According to HSE06+BSE, SrO₂ in #63 (uniaxial strain ε = -2% along [100]) has a binding energy of the lowest zero-momentum exciton of 2.549 eV.
According to HSE06+BSE, CsKBe₂Br₆ in #8 ((100)-plane biaxial strain: -1.5%) has a binding energy of the lowest zero-momentum exciton of 0.688 eV, an energy of the first bright exciton of 5.077 eV and a n at 589 nm including e–h interaction of 1.871.
At the G0W0+BSE level, AlTaO₄ in #88 shows a binding energy of the lowest zero-momentum exciton of 0.593 eV, an energy of the first bright exciton of 4.864 eV and a n at 589 nm including e–h interaction of 2.251.
At the G0W0+BSE level, BaH₂CdO₂Cl₂ in #156 shows a binding energy of the lowest zero-momentum exciton of 1.010 eV, an energy of the first bright exciton of 4.655 eV and a n at 589 nm including e–h interaction of 1.813.
According to G0W0+BSE, GeZr2TiO8 in Cmm2 has a binding energy of the lowest zero-momentum exciton of 0.594 eV and a n at 589 nm including e–h interaction of 2.200.
According to HSE06+BSE, ZnV₂O₆ in #38 ((001)-plane biaxial strain: +1%) has a binding energy of the lowest zero-momentum exciton of 1.375 eV and an energy of the first bright exciton of 2.227 eV.
At the HSE06+BSE level, CdCN₂ in #166 ((112̄0)-plane biaxial strain: -1.5%) shows a binding energy of the lowest zero-momentum exciton of 0.397 eV and a n at 589 nm including e–h interaction of 2.136.
In experiments on SrF2 (Fm-3m), the refractive index is 1.459 (at 300 nm). At the HSE06+BSE level, strontiofluorite (SrF₂) shows a binding energy of the lowest zero-momentum exciton of 1.287 eV, an energy of the first bright exciton of 7.828 eV and a n at 589 nm including e–h interaction of 1.562.
At the HSE06+BSE level, BaGa2B2O7 in R32 (on the lattice of SrGa2B2O7) shows a binding energy of the lowest zero-momentum exciton of 1.298 eV, an energy of the first bright exciton of 4.722 eV and a n at 589 nm including e–h interaction of 1.701.
According to G0W0+BSE, cubic perovskite RbCaH₃ has a binding energy of the lowest zero-momentum exciton of 0.659 eV and a n at 589 nm including e–h interaction of 1.777.
At the HSE06+BSE level, KCP in #9 shows a binding energy of the lowest zero-momentum exciton of 2.041 eV and an energy of the first bright exciton of 3.279 eV.
Experimentally, unstrained LiNbO3 (R3c) has a refractive index of 2.2 (average index). According to HSE06+BSE, ilmenite-type LiNbO₃ ((0001)-plane biaxial strain: +0.5%) has a binding energy of the lowest zero-momentum exciton of 1.002 eV, an energy of the first bright exciton of 4.508 eV and a n at 589 nm including e–h interaction of 2.216.